{"formula": "C13H7N3Se", "sg": "P21", "xc": "r²SCAN+D4", "calculated density [g/cm3]": 1.81, "signed distance to the hull of all other phases (positive above) [meV atom⁻¹]": 285}
{"formula": "Ca3RuO6", "sg": "R-3", "xc": "r²SCAN", "calculated density [g/cm3]": 3.86, "signed distance to the hull of all other phases (positive above) [meV atom⁻¹]": 10, "cohesive energy Ec [eV atom⁻¹]": 5.37, "density of states at the Fermi level [per eV per atom]": 0.48}
{"formula": "Be₂Co₃V", "sg": "P3̄m1, #164", "xc": "r²SCAN", "calculated density [g/cm3]": 7.06, "signed distance to the hull of all other phases (positive above) [meV atom⁻¹]": 26, "cohesive energy Ec [eV atom⁻¹]": 4.64, "density of states at the Fermi level [per eV per atom]": 0.25}
{"formula": "AgPdFe₂", "sg": "P4/nmm, #129", "xc": "r²SCAN", "calculated density [g/cm3]": 9.63, "signed distance to the hull of all other phases (positive above) [meV atom⁻¹]": -3, "cohesive energy Ec [eV atom⁻¹]": 4.15, "density of states at the Fermi level [per eV per atom]": 0.44}
{"formula": "Ru₂SrO₆", "sg": "P3̄1m, #162", "xc": "r²SCAN", "calculated density [g/cm3]": 5.17, "signed distance to the hull of all other phases (positive above) [meV atom⁻¹]": -46, "cohesive energy Ec [eV atom⁻¹]": 5.16}
{"formula": "CaScCF", "sg": "Pmmn", "xc": "r²SCAN", "calculated density [g/cm3]": 2.99, "signed distance to the hull of all other phases (positive above) [meV atom⁻¹]": 67, "cohesive energy Ec [eV atom⁻¹]": 5.49}
{"formula": "In₂CuGeO₆", "sg": "Ibca, #73", "xc": "r²SCAN", "calculated density [g/cm3]": 6.66, "signed distance to the hull of all other phases (positive above) [meV atom⁻¹]": 74, "cohesive energy Ec [eV atom⁻¹]": 4.52}
{"formula": "TiY₂BaO₆", "sg": "P4₂/n, #86", "xc": "r²SCAN", "calculated density [g/cm3]": 5.61, "signed distance to the hull of all other phases (positive above) [meV atom⁻¹]": 116, "cohesive energy Ec [eV atom⁻¹]": 6.72}
{"formula": "GaMo₂B₂", "sg": "Cmmm, #65", "xc": "r²SCAN", "calculated density [g/cm3]": 8.50, "cohesive energy Ec [eV atom⁻¹]": 5.61, "density of states at the Fermi level [per eV per atom]": 0.444}
{"formula": "TiAlS₃", "sg": "I4₁/amd, #141", "xc": "r²SCAN+U+rVV10", "calculated density [g/cm3]": 2.91, "signed distance to the hull of all other phases (positive above) [meV atom⁻¹]": 5}
{"formula": "ZrYAsS₅", "sg": "P2₁2₁2₁, #19", "xc": "r²SCAN+rVV10", "calculated density [g/cm3]": 4.20, "signed distance to the hull of all other phases (positive above) [meV atom⁻¹]": 38, "cohesive energy Ec [eV atom⁻¹]": 5.07}
{"formula": "indium monoxide (InO)", "sg": "I4/mmm, #139", "xc": "r²SCAN", "calculated density [g/cm3]": 5.97, "cohesive energy Ec [eV atom⁻¹]": 4.17}
{"formula": "Ni2PdSnO5", "sg": "C2/c", "xc": "r²SCAN+U+rVV10", "calculated density [g/cm3]": 7.20, "signed distance to the hull of all other phases (positive above) [meV atom⁻¹]": 97, "density of states at the Fermi level [per eV per atom]": 0.18}
{"formula": "LaGaTe3", "sg": "P-1", "expt.": "LaGaTe3 (hexagonal): density 6.41 g/cm³ (X-ray density)", "xc": "r²SCAN+rVV10", "calculated density [g/cm3]": 6.21, "cohesive energy Ec [eV atom⁻¹]": 4.03, "density of states at the Fermi level [per eV per atom]": 0.049}
{"formula": "Ta₅TmLi", "sg": "P4mm, #99", "xc": "r²SCAN", "calculated density [g/cm3]": 12.82, "signed distance to the hull of all other phases (positive above) [meV atom⁻¹]": 46, "density of states at the Fermi level [per eV per atom]": 1.15}
{"formula": "CoRhSbAs3", "sg": "P-1", "case": "no spin", "xc": "r²SCAN+rVV10", "calculated density [g/cm3]": 8.10, "cohesive energy Ec [eV atom⁻¹]": 4.20}